First-principles data

The (110) surface of chalcopyrite MgSiAs2 in I-42d (10.5 Å film) was studied in DFT (r2SCAN), where its mean distance to the nearest neighbour equals 2.387 Å, its distance between the film's outermost nuclei equals 9.286 Å and its shortest distance between two atoms equals 2.225 Å. Within DFT (LDA), ordered Sc0.5Al0.25In0.25N in Pmmm is found to have a longitudinal speed of sound in a polycrystal of 8.709 km/s, a transverse speed of sound in a polycrystal of 5.217 km/s and an elastic Debye temperature of 782.7 K. Within DFT (r2SCAN), a neutral Cu vacancy in fluorite-type Al2Cu in Fm-3m (24-atom cell) is found to have a density of states within about 0.4 eV of the Fermi level of 0.279 states/eV per atom. A 2D sheet of ordered In0.5Ga0.5S in R3m (number of layers: 1) was studied in PBE+D3(BJ), where its calculated smallest direct gap equals 2.105 eV. A 2D sheet of BN in Fmm2 (layer count 5) was studied in PBE0@PBE, where its electron affinity equals 1.21 eV. In experiments on BN (cubic, F-43m), the electron affinity is -0.3 eV. Within PET-OMat-S (machine-learned potential), GaNi2As in Pmn21 is found to have a lowest optical phonon at the zone centre (negative if imaginary) of 96.34 cm⁻¹. Within DFT-PBE, the (110) surface of rock-salt RbH in Fm-3m (4.2 Å film) (remark: doubtful: it includes the strain energy of another functional's geometry) is found to have a surface energy of 0.22 J/m2. Within DFT-PBEsol, a (100)-oriented surface of ordered GaAs0.2Sb0.8 in I-4 (d_slab = 9.5 Å) is found to have an electron affinity of 4.12 eV.